[r2SCAN meta-GGA] Br1 Cs1 O3 U1 (P21/m), +1% uniaxial strain parallel to [010]: static dielectric constant = 9.8
[DFT (PBEsol)] Cs2 F6 Si1 (Fm-3m): static dielectric constant = 5.4
[DFT (PBEsol)] Li3GaN2 (Ia-3): static dielectric constant = 11.5
[PBEsol+D3(BJ)] UCdO4 (R-3m), +4.5% biaxial strain in the (0001) plane: static dielectric constant = 24.6